Compound	System	Method	Remark	Result
isolated neutral Sc–Co atom pair	lowest electronic state found, head-on collision, vs. center-of-mass energy	scalar-relativistic LDA	not checked against measurements	internuclear separation at closest approach for E = 1 eV 1.333 Å; internuclear separation at closest approach for E = 3 eV 1.298 Å; internuclear separation at closest approach for E = 10 eV 1.212 Å; internuclear separation at closest approach for E = 30 eV 1.077 Å; internuclear separation at closest approach for E = 100 eV 0.876 Å; internuclear separation at closest approach for E = 300 eV 0.688 Å
an isolated pair of neutral Xe and W atoms	lowest electronic state found, head-on collision, by centre-of-mass energy	scalar-relativistic PBE0	not checked against measurements	internuclear separation at closest approach for E = 300 eV 1.016 Å; internuclear separation at closest approach for E = 1000 eV 0.756 Å; internuclear separation at closest approach for E = 3000 eV 0.556 Å
an isolated pair of neutral Te and Hf atoms	lowest electronic state found, head-on collision, by centre-of-mass energy	scalar-relativistic r2SCAN	not checked against measurements; lacks spin-orbit coupling, which matters here	internuclear separation at closest approach for E = 1 eV 1.976 Å; internuclear separation at closest approach for E = 3 eV 1.914 Å; internuclear separation at closest approach for E = 10 eV 1.768 Å; internuclear separation at closest approach for E = 30 eV 1.550 Å; internuclear separation at closest approach for E = 100 eV 1.254 Å
isolated neutral Ga–Te atom pair	lowest electronic state found, head-on collision, vs. center-of-mass energy	scalar-relativistic LDA	not checked against measurements	internuclear separation at closest approach for E = 1000 eV 0.647 Å; internuclear separation at closest approach for E = 3000 eV 0.4619 Å
an isolated pair of neutral Fe and Rb atoms	lowest electronic state found, head-on collision, by centre-of-mass energy	scalar-relativistic Hartree-Fock	not checked against measurements	internuclear separation at closest approach for E = 3 eV 2.299 Å; internuclear separation at closest approach for E = 10 eV 1.717 Å; internuclear separation at closest approach for E = 30 eV 1.360 Å; internuclear separation at closest approach for E = 100 eV 1.041 Å; internuclear separation at closest approach for E = 300 eV 0.807 Å; internuclear separation at closest approach for E = 1000 eV 0.579 Å
isolated neutral Ar–Y atom pair	lowest electronic state found, head-on collision, vs. center-of-mass energy	scalar-relativistic ωB97M-V	not checked against measurements	internuclear separation at closest approach for E = 1 eV 2.396 Å; internuclear separation at closest approach for E = 3 eV 2.078 Å; internuclear separation at closest approach for E = 10 eV 1.737 Å; internuclear separation at closest approach for E = 30 eV 1.422 Å; internuclear separation at closest approach for E = 100 eV 1.084 Å; internuclear separation at closest approach for E = 300 eV 0.810 Å
an isolated pair of neutral Si and Cl atoms	lowest electronic state found, head-on collision, by centre-of-mass energy	scalar-relativistic ωB97M-V	not checked against measurements	internuclear separation at closest approach for E = 1 eV 1.543 Å; internuclear separation at closest approach for E = 3 eV 1.488 Å; internuclear separation at closest approach for E = 10 eV 1.363 Å; internuclear separation at closest approach for E = 30 eV 1.180 Å; internuclear separation at closest approach for E = 100 eV 0.904 Å; internuclear separation at closest approach for E = 300 eV 0.636 Å
isolated neutral Ge–As atom pair	lowest electronic state found, head-on collision, vs. center-of-mass energy	scalar-relativistic Hartree-Fock	not checked against measurements	internuclear separation at closest approach for E = 1000 eV 0.589 Å; internuclear separation at closest approach for E = 3000 eV 0.4097 Å
an isolated pair of neutral H and Cl atoms	lowest electronic state found, head-on collision, by centre-of-mass energy	scalar-relativistic CCSD(T)	not checked against measurements	internuclear separation at closest approach for E = 1000 eV 0.1215 Å; internuclear separation at closest approach for E = 3000 eV 0.0567 Å
isolated neutral Sc–Ir atom pair	lowest electronic state found, head-on collision, vs. center-of-mass energy	scalar-relativistic ωB97M-V	not checked against measurements; lacks spin-orbit coupling, which matters here	internuclear separation at closest approach for E = 1 eV 1.597 Å; internuclear separation at closest approach for E = 3 eV 1.547 Å; internuclear separation at closest approach for E = 10 eV 1.436 Å; internuclear separation at closest approach for E = 30 eV 1.277 Å; internuclear separation at closest approach for E = 100 eV 1.057 Å
isolated neutral Sc–Pt atom pair	lowest electronic state found, head-on collision, vs. center-of-mass energy	scalar-relativistic ωB97M-V	not checked against measurements; lacks spin-orbit coupling, which matters here	internuclear separation at closest approach for E = 1 eV 1.673 Å; internuclear separation at closest approach for E = 3 eV 1.615 Å; internuclear separation at closest approach for E = 10 eV 1.485 Å; internuclear separation at closest approach for E = 30 eV 1.307 Å; internuclear separation at closest approach for E = 100 eV 1.072 Å
isolated neutral N–Na atom pair	lowest electronic state found, head-on collision, vs. center-of-mass energy	scalar-relativistic CCSD(T)	not checked against measurements	internuclear separation at closest approach for E = 1000 eV 0.2772 Å; internuclear separation at closest approach for E = 3000 eV 0.1524 Å
isolated neutral K–Rh atom pair	lowest electronic state found, head-on collision, vs. center-of-mass energy	scalar-relativistic r2SCAN	not checked against measurements	internuclear separation at closest approach for E = 1000 eV 0.575 Å; internuclear separation at closest approach for E = 3000 eV 0.3928 Å
an isolated pair of neutral Mg and Se atoms	lowest electronic state found, head-on collision, by centre-of-mass energy	scalar-relativistic Hartree-Fock	not checked against measurements	internuclear separation at closest approach for E = 1 eV 1.918 Å; internuclear separation at closest approach for E = 3 eV 1.758 Å; internuclear separation at closest approach for E = 10 eV 1.518 Å; internuclear separation at closest approach for E = 30 eV 1.228 Å; internuclear separation at closest approach for E = 100 eV 0.915 Å; internuclear separation at closest approach for E = 300 eV 0.691 Å
isolated neutral Ni–Mo atom pair	lowest electronic state found, head-on collision, vs. center-of-mass energy	scalar-relativistic MP2	not checked against measurements	internuclear separation at closest approach for E = 1000 eV 0.602 Å; internuclear separation at closest approach for E = 3000 eV 0.4243 Å
an isolated pair of neutral F and Hg atoms	lowest electronic state found, head-on collision, by centre-of-mass energy	scalar-relativistic MP2	not checked against measurements	internuclear separation at closest approach for E = 1000 eV 0.516 Å; internuclear separation at closest approach for E = 3000 eV 0.3503 Å